Simulation summary

| crystal | symmetry | system | method | result |
|---|---|---|---|---|
| diamond cubic elemental silicon | Fd-3m | substitutional zinc impurity complexed with a substitutional carbon impurity (ZnSi–CSi), charge -1, spin 1/2, about Cs symmetry, nucleus: Si with 3 Si at 2.33 to 2.37 Å and 1 Zn at 2.51 Å, with the most spin, mean of 2 alike | hybrid DFT (HSE06) | net spin on the atom (in its Voronoi cell) 0.208 electrons; net s spin on the atom (in its PAW sphere) 0.016 electrons; net p spin on the atom (in its PAW sphere) 0.081 electrons; net d spin on the atom (in its PAW sphere) 0.001 electrons |
| 4H-carborundum | - | carbon self-interstitial (C<sub>i</sub>), 4H polytype, charge +1, spin 1/2, about C1 symmetry, nucleus: Si with 4 C at 1.83 to 1.88 Å, 2.58 Å from the atom with the most spin, mean of 2 alike | PBEsol on HSE06 geometries | net spin on the atom (in its Voronoi cell) 0.036 electrons |